First-principles data

## amorphous SiO2 surface model (OH coverage = 4.1 nm⁻²), band of the O-C stretch of CH3 bonded to O (one mode per cell) at the reacting site after the step O-H* + SiMe3(OMe) → O-SiMe2(OMe)* + CH4, cell area 1.5 nm²
PBEsol results
remark: one small patch, and a learned potential made the glass; the product may have lower forms
d_avg of the bonds involved in the stretching mode: 1.432 angstrom